Simulation summary

MACE-MPA-0 (machine-learned potential) gives tetragonal WSi2 [I4/mmm] (-0.8% biaxial strain in the (001) plane) an E(ε) − E(0) of 3.674 meV per atom and a mean biaxial stress (tension positive) of -5.529 GPa. GGA-PBEsol predicts that rhombohedral Fe2PBr [R-3m, no. 166] has a mean carrier speed at the Fermi energy of 1.476 10⁵ m/s and a largest atomic spin magnetic moment of 1.007 μB. GGA-PBEsol gives orthorhombic LaPdFeGe2 [F222, no. 22] a volume per atom of 18.2 Å3/atom. PBE+U predicts that orthorhombic YErFe2O6 [Pmc21, no. 26] has a lattice constant a of 7.685 Å, a cell length b of 5.301 Å and a cell parameter along the c axis of 5.619 Å. LAK predicts that monoclinic SiCO4 [Cc, no. 9] (remark: doubtful: it includes the strain energy of another functional's geometry) has an E_f of -1.96 eV atom⁻¹. GGA-PBEsol gives orthorhombic FeCo3 [Cmmm, no. 65] a lattice constant a of 4.939 Å, a cell length b of 6.951 Å, a cell parameter along the c axis of 2.478 Å, a crystal density of 9.084 g/cm³, a mean distance to the closest neighbouring atom of 2.466 Å and a shortest Co–neighbor distance in the first coordination shell of 2.466 Å. MACE-MPA-0 (machine-learned potential) predicts that Ba2PbSnO6 [P4/mmm] has a volume per atom of 15.6 Å3/atom. GGA-PBEsol predicts that trigonal lithium gallium sulfide [P-3m1, no. 164] (-3% (0001) biaxial strain) has an E(ε) − E(0) of 18.63 meV per atom and a mean biaxial stress (tension positive) of -6.390 GPa. GGA-PBEsol predicts that La2TiFeO6 [P4/mmm] has a crystal density of 6.935 g/cm³, a mean distance to the closest neighbouring atom of 2.061 Å, a lattice constant a of 3.872 Å, a cell parameter along the c axis of 7.625 Å and a mean Fe-site bond distance (CN = 6) of 1.923 Å. GGA-PBE gives rhombohedral AlInN2 [R-3m, no. 166] (uniaxially strained by +0.75% along [0001]) a volume per atom of 10.9 Å3/atom. GGA-PBE gives tetragonal ScInAl2N4 [I-4, no. 82] an E_f of -1.04 eV atom⁻¹. MACE-MPA-0 (machine-learned potential) predicts that trigonal LaY2LuO6 [P3m1, no. 156] has a volume per atom of 14.2 Å3/atom. PW91 predicts that orthorhombic nickel monosilicide [Pmmn, no. 59] (at p = 8 GPa) has a DOS near E_F (about ±0.2 eV) of 0.273 states/eV per atom and a mean carrier speed at the Fermi energy of 5.811 10⁵ m/s. MACE-MPA-0 (machine-learned potential) gives tetragonal LaBiAl2O6 [P4/nbm, no. 125] an E_f of -2.82 eV atom⁻¹. GGA-PBE gives tetragonal PbHfO2S [P4/mmm, no. 123] (at p = 3 GPa) a B_0 of 131 GPa. PET-OMat-S (machine-learned potential) predicts that hexagonal La5Pb3Br [P63/mcm, no. 193] has an elastic stiffness c44 of 24.91 GPa, a Poisson's ratio from the Hill-averaged bulk and shear moduli of 0.270, a longitudinal sound velocity v_l (polycrystalline) of 3.200 km s⁻¹, an aggregate shear-wave velocity V_S of 1.797 km s⁻¹ and an elastic-constant Debye temperature T_D of 186.3 K. GGA-PBE predicts that MgZnO2 [P4/mmm] (-0.75% biaxial strain in the (100) plane) has a lowest zone-centre optic mode frequency (negative when imaginary) of 180.3 cm^-1 and an average high-frequency dielectric constant of 4.277. GGA-PBEsol gives Sn9Si7 [Cm] (+3.6% biaxial strain in the (001) plane) a maximum first-shell bond length around silicon of 2.688 Å and an out-of-plane strain normal to (001) of -3.426 %. SevenNet-l3i5 (machine-learned potential) predicts that trigonal InAl2As3 [P3m1, no. 156] (uniaxially strained by +0.8% along [0001]) has a lowest zone-centre optic mode frequency (negative when imaginary) of 52.47 cm^-1. PET-OMat-S (machine-learned potential) gives orthorhombic Tl6SiGeF14 [Cmmm, no. 65] (+1.2% (100) biaxial strain) an E(ε) − E(0) of 0.758 meV per atom and a mean biaxial stress (tension positive) of 0.543 GPa. SevenNet-l3i5 (machine-learned potential) predicts that tetragonal Cu6RuPdN2 [P4/mmm, no. 123] has a Voigt–Reuss–Hill shear modulus of 50.31 GPa, an E_Hill of 138.8 GPa, an elastic stiffness c11 of 278.6 GPa, an elastic stiffness c12 of 156.4 GPa, an elastic stiffness c13 of 145.9 GPa and an elastic stiffness c33 of 271.6 GPa. vdW-DF-cx gives tetragonal HfZrNbN3 [I4mm, no. 107] a DOS near E_F (about ±0.2 eV) of 0.351 states/eV per atom. MACE-MPA-0 (machine-learned potential) gives orthorhombic SbTaO4 [Cmmm, no. 65] a lowest zone-centre optic mode frequency (negative when imaginary) of -133.2 cm^-1. GGA-PBE predicts that orthorhombic TiNbRu4PtAl3 [Amm2, no. 38] (remark: doubtful: it includes the strain energy of another functional's geometry) has an E_f of -0.67 eV atom⁻¹.